Simulation summary

crystal & case & method & remark & result \\
\hline
α-aluminium oxide & C on the O site paired with Zn on the Al site, charge 0, spin 1/2, about C1 symmetry, nucleus: Al with 5 O at 1.85 to 1.99 Å and 1 C at 2.04 Å, 2.04 Å from the atom with the most spin & DD-PBE0 on HSE06 geometries & this charge is never the stable one & e²qQ/h of ²⁷Al -5.35 MHz; spin density integrated over the atom's Voronoi cell 0.032 electrons \\
tetragonal PbTiO3(001) thin film (space group P4mm) with rhodium (001) top and bottom electrodes shorted together & N = 16 cation planes, terminations TiO2 (bottom) and PbO (top), Rh electrodes, fcc, in-plane lattice set by the film, sharp interfaces, single domain & r2SCAN+rVV10 & not checked against measurements & [E(P↑) − E(P↓)]/A -0.85 J/m² \\